First-principles data

r2SCAN+rVV10 run on VMo2 (C2/m), (001) surface, 17.4 Å film finished: surface energy = 3.32 J/m2
MACE-MPA-0 (machine-learned potential) run on InPdSr (P-6m2), neutral Sr vacancy (VSr), 36-site supercell, all Δμ = 0 relative to the elemental phases finished: formation energy = 2.22 eV
r2SCAN run on CoTa2Si2 (C2/m), Pt-on-Co substitution (PtCo), 1 in every 6 substituted finished: density of states within about 0.4 eV of the Fermi level = 0.443 states/eV per atom
HSE06 run on La2SSe2 (Cmcm) finished: median energy of the optical transitions = 5.511 eV